DFT results

Within PBE0-D3(BJ) on r2SCAN+rVV10 geometries, the reaction Si-O + NH3 → Si-NH2 + H-O of one molecule with one Si-O bond in Al2SiO5 glass (at one 1.57 Å bond picked as typical, with the attacked Si bonded to 4 O, and the leaving O to 1 Si and 1 Al at an angle of 162° to the bond) (remark: a learned potential made the glass) is found to have a calculated gap of the cell at Γ (before the molecule comes) of 6.62 eV and a calculated gap of the cell at Γ (with the molecule beside it, before it reacts) of 6.65 eV.
gaseous SOBr2⁺ (doublet, cation of: thionyl bromide) was studied in ωB97X-D3(BJ), where its Hirshfeld charge on the S atom equals 0.51 e, its Hirshfeld charge on the O atom equals -0.09 e, its Hirshfeld charge on each Br atom equals 0.29 e, its Hirshfeld spin population on the S atom equals 0.31, its Hirshfeld spin population on the O atom equals 0.30 and its Hirshfeld spin population on each Br atom equals 0.19.
Bi2Ir2O7 (space group Fd-3m) (r2SCAN structure) was studied in r2SCAN + Boltzmann transport with a constant mean free path (remark: this method missed its lab check), where its apparent carrier density from the size of the mean Hall coefficient at 295 K equals 1.39 ×10²² cm⁻³ and its Hall mobility at 295 K per nm of mean free path equals 1.98 cm²/(V s).
Within r²SCAN, the Σ11 (441)/(-2-25)[1-10] asymmetric tilt grain boundary in rock-salt TiN is found to have a shortest N-N distance of 2.53 Å, a shortest N-Ti distance of 1.90 Å and a shortest Ti-Ti distance of 2.73 Å.